First-principles data

SrFeBO$_4$ [Pnma]
functional: a learned potential, on a structure that the potential relaxed and DFT didn't
volume by a learned potential, on a structure that it relaxed and DFT didn't: 12.34 Å³ per atom
formation energy by a learned potential, on a structure that it relaxed and DFT didn't: -2.532 eV per atom
energy above rivals by a learned potential, on a structure that it relaxed and DFT didn't: 126 meV per atom

Bi$_2$Ni$_2$Cr$_2$O$_{11}$ [P321]
functional: a learned potential, on a structure that the potential relaxed and DFT didn't
volume by a learned potential, on a structure that it relaxed and DFT didn't: 13.25 Å³ per atom
formation energy by a learned potential, on a structure that it relaxed and DFT didn't: -1.381 eV per atom
energy above rivals by a learned potential, on a structure that it relaxed and DFT didn't: 87 meV per atom